DFT results

crystal, symmetry, system, functional, computed band-gap energy [eV]
PbSnTe2, -, "(11-20) slab, ~9 Å slab cut parallel to {110} of the cubic parent structure, with Se occupying the outermost Te sites", HISS, 1.18
AuTiZr2, #123, "(110) surface, 6.6 Å thick film", vdW-DF, 0.00
GaMgZn, #12, "(010) surface, 8.5 Å thick film", HSE06, 0.00
BiSSc2, #166, -, HSE06, 0.00
Ag2Al2Sr, #139, "(100) surface, 8.7 Å thick film", rev-vdW-DF2, 0.00
BaIn6Ir4, #121, "(100) surface, 10.5 Å thick film", HSE06, 0.00
LaFI2, P63/mmc, "sheet, 4 layers", r2SCAN+D3(BJ), 3.06
MnCr2TaO8, -, "(010) film, about 10 Å thick (on the ordered crystal's own axes), with Se for the outermost O", PBEsol, 0.00